Calculated properties

gas-phase dissociative electron attachment e⁻ + Zr(NEtMe)4 → Zr(NEtMe)3 + NEtMe⁻ by B2GP-PLYP-D3(BJ)//ωB97X-D3(BJ) (remark: not checked against measurements) -> thermodynamic threshold energy at 0 K 3.37 eV